Computed values

r²SCAN run on LaCo2 [No. 160] finished: magnetic moment = 0.0 μB/atom
r²SCAN run on TiFe4Al8 [No. 139] finished: magnetic moment = 0.5 μB/atom
PBE run on PbSO4 [No. 164] finished: magnetic moment = 0.0 μB/atom
r2SCAN+rVV10 run on TmAgTe2 [No. 141] finished: formation energy = -1.0 eV/atom
r2SCAN+rVV10 run on In2TeSe2 [No. 169] finished: magnetic moment = 0.0 μB/atom
PBE run on Fe2CoGa [No. 215] finished: largest atomic moment = 2.58 μB, magnetisation = 1.34 T, size of the spin polarisation at Fermi level = 39 %, lead of parallel spins over the best other order = 454 meV per magnetic atom [experiment: Fe2CoGa (L2_1, Fm-3m): saturation moment per atom 1.27 μB]
r2SCANh run on Mg5SeS4 [R3m] finished: theoretical least direct gap = 4.21 eV, density = 3.01 g/cm³, energy above competing phases = 18 meV/atom
r²SCAN run on Ba3Tm2O6 [R3] finished: volume = 18 Å³/atom
r2SCAN+U+rVV10 run on FeMoCl4 [I4/m] finished: formation energy = -1.0 eV/atom
HSE06 run on cubic K2Sn2O3 finished: theoretical band gap = 1.9 eV
r²SCAN run on Al5MoN4 [No. 156], spin-paired calculation finished: density = 3.99 g/cm³, cohesive energy = 5.35 eV/atom, states at Fermi level = 0.16 per eV per atom
vdW-DF-cx run on Pb2TeBr2 [No. 166] finished: theoretical band gap of a free layer = 1.86 eV